1. Ga2 Mg2 N1 P1 (space group #74): DFT-LDA (remark: doubtful: the cell and its end members may not have kept one structure) energy relative to the composition-weighted average of MgGaN and MgGaP in their P4/nmm forms 126.6 meV atom⁻¹